Computed values

Within PBEsol, CoNi2Ge6 in I4/mmm ((001) biaxial strain, ε = +0.5%) is found to have a calculated Eg of 0.0 eV.